Calculated properties

| Compound | Space group | System | Theory | Remark | Result |
|---|---|---|---|---|---|
| HfF₄(100) plus one HfF₄ unit | - | reaction Hf* + 4 F* + 3 Hhfac(g) → HfF(hfac)3(g) + 3 HF(g) at the added Hf atom (originally bonded to 6 F), 1.52 nm² supercell | rev-vdW-DF2//r2SCAN+rVV10 | r2SCAN+rVV10 missed its lab check on which materials etch | overall reaction energy per atom removed 1.13 eV |
| ordered In₀.₇₅Al₀.₂₅As | No. 215 | substitutional zinc on the aluminum site, alloy with an ordered atomic arrangement | r2SCAN+rVV10 with HSE06 band edges | this method missed its lab check | highest stable charge state 0.00 e; lowest stable charge state -1 e |
| amorphous Si₃N₄ surface with 4.3 NH₂ nm⁻² and 4.3 NH nm⁻² | - | reaction N-[C3H7Cl2Si]* + HfCl4 → N-HfCl3* + [C3H7Cl2Si]Cl at a full inhibitor layer of trichloro(propyl)silane (bound by Si(nPr)Cl3 + H* → SiC3H7Cl2* + HCl; 2.6 per nm²), less one molecule per cell,, surface cell area 1.16 nm² | HSE06-D3(BJ)//r2SCAN+rVV10 | not checked against measurements; its edge-sharing tetrahedra may be unusually reactive; one patch of a glass that a learned potential made; the slab has a lower form | final-state energy with products adsorbed, relative to reactants at infinite separation -0.50 eV; overall energy change of reaction from isolated reactants to isolated products 0.37 eV |
| the gas-phase dissociative electron attachment e⁻ + InMeEt → InMe + C2H5⁻ | - | - | r2SCAN-D4//ωB97X-D3(BJ) | not checked against measurements | 0 K thermochemical limit for the reaction 1.28 eV |
| the gas-phase ion-pair formation e⁻ + SiOF → SiF⁺ + O⁻ + e⁻ | - | - | PBE0-D3(BJ)//ωB97X-D3(BJ) | not checked against measurements | 0 K thermochemical limit for the reaction 11.70 eV |
| layered hexagonal (held flat) ZnO with Mg on 16.7% of the cation sites | - | clamped to the wurtzite phase's (0001) plane at -2% biaxial strain, one quasi-random Zn40Mg8O48 cell | r2SCAN+rVV10 | - | ECN of Zn 3.2; average bond length of Zn 1.861 Å; ECN of Mg 4.2; average bond length of Mg 1.926 Å; ECN of O 3.3; average bond length of O 1.869 Å |
| O interstitial in 5:1:6 (In:Ga:Zn) amorphous In-Ga-Zn oxide | - | E_F at the CBM, referenced to ½O₂ | DD-PBE0 | a learned potential made the glass; not checked against measurements, and a related check on crystals missed | formation energy standard deviation among defect sites, charge 0 0.29 eV; formation energy standard deviation among defect sites, charge -2 0.34 eV |
| bond-breaking step N₂H₄* → NH₂NH* + hydrogen adatom on rhodium (111) with a preadsorbed NH density of 4.0 nm⁻² | - | supercell area of 1.01 nm² | RPBE//rev-vdW-DF2 | not checked against measurements | reaction energy for separately adsorbed reactants and products 0.09 eV |
| β-Ga2O3 | C2/m | Be on Ga's site, charge -1, on the Ga site with 4 O at 1.84 to 1.87 Å, atom: O with 1 Be at 1.68 Å and 2 Ga at 1.92 Å, 1.7 Å from the defect | HSE06 ΔSCF on r2SCAN geometries | such values missed their lab check | O 1s XPS chemical shift vs. the equivalent site in the defect-free crystal -0.96 eV; O 1s XPS chemical shift vs. the mean of all oxygen sites in the defect-free crystal -1.19 eV |
| thiophene adsorbed on dried amorphous SiO2, with strained, exposed Si and 1.4 free OH per nm² | - | coverage 0.69 per nm², intact | ωB97M-V//r2SCAN+rVV10 | the same calculation in r2SCAN+rVV10 missed its lab check; one small patch, and a learned potential made the glass; the surface is metastable, as it has a lower form | energy of adsorption, negative when adsorption is favorable -0.67 eV |
| InGaZnO₄ in the amorphous phase | - | O atom (neighbours In at 2.16 Å (which has 4 O), Zn at 2.16 Å (5 O), In at 2.17 Å (5 O), In at 2.37 Å (6 O); 2.69 Å from the defect) at an O vacancy holding one H (charge +1; as H on metal; the missing O was bonded to 3 In and 1 Zn; nearest metals Zn at 1.9 Å, In at 2.0 Å, In at 2.4 Å, In at 2.4 Å and Ga at 3.5 Å) | r2SCAN | such values missed their lab check; a learned potential made the glass; the sign means little, as η is near 1 | electric quadrupole coupling constant C_Q of the O-17 nucleus 3.32 MHz; η (EFG) 0.88 |
| polar orthorhombic (Pca21) Hf0.5Zr0.5O2 with La on 6.25% of the cation sites and compensating vacancies on 1.56% of the O sites | - | (111) film at 0% biaxial strain, one quasi-random Hf15Zr15La2O63 cell | r2SCAN | not checked against measurements | mean strain-clamped static permittivity, electronic plus ionic 24.7; out-of-plane static dielectric constant at fixed strain 24.9; orientationally averaged ε_∞ 4.83; static dielectric constant for E ∥ a (long axis), clamped cell 21.7; ε_b at fixed strain (static) 26.0; static dielectric constant parallel to the polarization axis c at constant strain 26.5 |